K2AgPu2S6 (potassium silver plutonium sulfide) (C2/m, #12); r²SCAN+rVV10; n-type DOS effective mass: 3.3 m0; effective density of states at the conduction band edge at 300 K: 1.5e+20 cm^-3; separation between the lowest conduction band and the next one of the same spin: 0.35 eV; spin splitting between the conduction band edges: 1.79 eV; hole effective mass: 1.1 m0; density-of-states mass md* for holes: 3.8 m0
C16H19BrFeO3 (P21, #4); r²SCAN+rVV10; n-type DOS effective mass: 17 m0; effective density of states at the conduction band edge at 300 K: 1.8e+21 cm^-3; E_CB2 − E_CB1: 0.00 eV; density-of-states mass md* for holes: 25 m0; valence-band effective DOS at 300 K: 3.1e+21 cm^-3; splitting of the top two valence bands: 0.00 eV
C4H6N2O4S (P-1); r²SCAN+rVV10; n-type DOS effective mass: 3.8 m0; effective density of states at the conduction band edge at 300 K: 1.8e+20 cm^-3; E_CB2 − E_CB1: 0.12 eV; hole effective mass: 32 m0; density-of-states mass md* for holes: 19 m0; valence-band effective DOS at 300 K: 2.1e+21 cm^-3
C8H5NO (P21/c, #14); r²SCAN+rVV10; n-type DOS effective mass: 8.2 m0; effective density of states at the conduction band edge at 300 K: 5.9e+20 cm^-3; E_CB2 − E_CB1: 0.00 eV; hole effective mass: 8.3 m0; density-of-states mass md* for holes: 7.4 m0; valence-band effective DOS at 300 K: 5e+20 cm^-3
Na3Sc3PuS8 (R-3m); r²SCAN; n-type DOS effective mass: 8.6 m0; effective density of states at the conduction band edge at 300 K: 6.3e+20 cm^-3; separation between the lowest conduction band and the next one of the same spin: 0.07 eV; spin splitting between the conduction band edges: 1.06 eV; hole effective mass: 1.8 m0; density-of-states mass md* for holes: 1.4 m0
Fr2NaHoCl6 (Fm-3m); r²SCAN+rVV10; n-type DOS effective mass: 3.9 m0; effective density of states at the conduction band edge at 300 K: 1.9e+20 cm^-3; E_CB2 − E_CB1: 0.00 eV; hole effective mass: 2.5 m0; density-of-states mass md* for holes: 9.6 m0; valence-band effective DOS at 300 K: 7.4e+20 cm^-3
HgAsP (P3m1, #156); r²SCAN+rVV10; n-type DOS effective mass: 0.59 m0; effective density of states at the conduction band edge at 300 K: 1.1e+19 cm^-3; E_CB2 − E_CB1: 1.01 eV; hole effective mass: 0.33 m0; density-of-states mass md* for holes: 2.3 m0; valence-band effective DOS at 300 K: 8.7e+19 cm^-3
ZnCr2(SeO3)4 (Pc); r²SCAN+U; n-type DOS effective mass: 0.88 m0; effective density of states at the conduction band edge at 300 K: 2.1e+19 cm^-3; separation between the lowest conduction band and the next one of the same spin: 0.11 eV; spin splitting between the conduction band edges: 0.79 eV; hole effective mass: 7.1 m0; density-of-states mass md* for holes: 4.8 m0